Calculated properties

We ran transition-state theory on PBE0-D3(BJ) on the gas-phase reaction MoHCl3(thf)2 → MoCl2(thf)2 + HCl (thf: tetrahydrofuran) (remark: not checked against measurements; the products need a change of spin) and found that its log10 of the high-pressure-limit unimolecular rate constant k∞ in s⁻¹ at 200 °C is -7.1, its log10 of the high-pressure-limit unimolecular rate constant k∞ in s⁻¹ at 300 °C is -3.4 and its log10 of the high-pressure-limit unimolecular rate constant k∞ in s⁻¹ at 400 °C is -0.8.
We ran transition-state theory on PBE0-D3(BJ) on the gas-phase reaction TiH(NEtMe)3 → Ti(NEtMe)2 + HNEtMe (remark: not checked against measurements; the saddle lies below the separated products; the products need a change of spin) and found that its log10 of the high-pressure-limit unimolecular rate constant k∞ in s⁻¹ at 200 °C is -8.2, its log10 of the high-pressure-limit unimolecular rate constant k∞ in s⁻¹ at 300 °C is -4.4 and its log10 of the high-pressure-limit unimolecular rate constant k∞ in s⁻¹ at 400 °C is -1.7.